Task: estimate the DFT-r2SCAN result for AlP in F-43m (in tension along [100], other stresses relaxed).
Answer: length of the most stretched Al–P bond at 27.5% tensile strain 2.536 Å and length of the most stretched Al–P bond at 30% tensile strain 2.558 Å